DFT results

crystal & space group & system & method & remark & ΔE with respect to the FM-initialized state [meV per V atom] \\
\hline
VWO4 & P2_1/c, #14 & spin-restricted & r²SCAN & doubtful: it includes the strain energy of another functional's geometry & 598.4 \\
VHf2N3 & Immm, #71 & opposite spins on successive (110) layers & r²SCAN & doubtful: it includes the strain energy of another functional's geometry & 115.8 \\
cubic perovskite VSrO3 & - & spin-restricted & SCAN & doubtful: it includes the strain energy of another functional's geometry & 58.90 \\
VSeO4 & P21/c & spins alternating (010) planes & GGA-PBE & doubtful: it includes the strain energy of another functional's geometry & 1.10 \\
VMg4N4 & P-43m, #215 & spin-restricted & GGA-PBE & doubtful: it includes the strain energy of another functional's geometry & 169.1 \\
VNbO4 & I41md & no spin & GGA-PBE & doubtful: it includes the strain energy of another functional's geometry & 436.5 \\
VWSe4 & P2_1/c, #14 & opposite spins on successive (001) layers & RPBE & doubtful: it includes the strain energy of another functional's geometry & 72.27 \\
WVSe2Te2 & P-6m2 & no spin & r²SCAN & doubtful: it includes the strain energy of another functional's geometry & 213.7 \\